{"formula": "GaIn3Se3S", "case": "nanosheet, +0.75% biaxial strain in its plane", "xc": "HSE06@PBE", "conduction band minimum below the vacuum level [eV]": 4.1}
{"formula": "tungsten ditelluride", "case": "nanosheet, +3% biaxial strain in its plane", "xc": "PBE", "conduction band minimum below the vacuum level [eV]": 3.5}